DFT results

Crystal  Case  Theory  Remark  Energy relative to the polar orthorhombic Pca2_1 phase [meV per formula unit]
Hf0.5Zr0.5O2 in the orthorhombic Pbcn structure with 12.5% Y and 12.5% Ta substitution on the cation sublattice  0 GPa, Hf12Zr12Y4Ta4O64 quasirandom supercell, single configuration  r²SCAN+rVV10  not checked against measurements  61.4
t-HfO2:B (P42/nmc) with 6.25% B on the cation sublattice and 1.56% charge-compensating V_O on the O sublattice  0 GPa, Hf30B2O63 quasirandom supercell, single configuration  HSE06 on r²SCAN+rVV10 geometries  the same calculation in r2SCAN+rVV10 missed its lab check; the tetragonal cell is distorted, and is tetragonal only on average  18.1